According to rigid-ion Morse (force field), MgSiO3 in Pbcn ((001) in-plane biaxial strain of -2.4%) has an energy difference ΔE with respect to the unstrained lattice of 8.548 meV atom⁻¹ and a mean in-plane stress (negative in compression) of -5.438 GPa. According to PET-MAD-S 1.6 (machine-learned potential), Zr5Al2C3 in R-3m (+1% biaxial strain in the (0001) plane) has an energy difference ΔE with respect to the unstrained lattice of 3.190 meV atom⁻¹ and a mean in-plane stress (negative in compression) of 2.900 GPa. According to optB86b-vdW, a 2D sheet of zirconium selenide ZrSe3 (biaxially strained in plane by +0.8%) has an energy difference ΔE with respect to the unstrained lattice of 1.080 meV atom⁻¹ and a mean normal membrane stress (tension positive) of 0.896 N/m. According to MACE-MPA-0 (machine-learned potential), B-type Sc2O3 in C2/m (+4.5% uniaxial strain along [001], other dimensions held) has an energy difference ΔE with respect to the unstrained lattice of 20.82 meV atom⁻¹ and a uniaxial normal stress (compression negative) of 11.84 GPa.